Simulation summary

* OH-terminated amorphous HfO2 (6.7 OH nm⁻²), surface O atom (bonded to 2 H and Hf; accepting an H bond from O, donating 2 H bonds to O; 1.5 Å below the adsorbate-free surface's top heavy atom) beside reacted hexafluoroacetylacetone (enol) (split into C5HF6O2 (on Hf) and H (on O)), surface coverage 0.84 nm⁻²: r2SCAN on r2SCAN+rVV10 geometries (remark: one small patch, and a learned potential made the glass; other products may be lower) ground-state QTAIM charge of O -1.36 e, Bader charge of O with the core hole (hole charge included) -0.84 e
* α-cristobalite SiO2(101) with 4.9 single silanols per nm², O atom (in Cl3H2HfO3Si; bonded to Si and Hf) of the adsorbed product of the step Si-O-H* + HfCl4 → Si-O-HfCl3* + HCl (earlier: SiCl4 binds at O-H and loses Cl as HCl, then H2O replaces the grafted group's Cl with OH, releasing HCl (three times)), coverage 0.61 per nm²: r2SCAN on r2SCAN+rVV10 geometries (remark: the product may have lower forms) ground-state QTAIM charge of O -1.41 e, Bader charge of O with the core hole (hole charge included) -0.81 e, Bader electrons gained by the adsorbate upon core-hole creation (overestimates the charge transfer) 0.10
* (0001)-oriented α-Al2O3 with its surface hydroxylated to 15.3 bridging OH per nm², O atom (in CH3O3S, which has no bond to the surface; bonded to S; accepting an H bond from O; one of 2 alike) of reacted MeSO3H (split into CH3O3S (with no bond to the surface) and H (on O)), surface coverage 0.73 nm⁻²: r2SCAN on r2SCAN+rVV10 geometries (remark: other products may be lower) ground-state QTAIM charge of O -1.36 e, Bader charge of O with the core hole (hole charge included) -0.75 e, Bader electrons gained by the adsorbate upon core-hole creation (overestimates the charge transfer) 0.08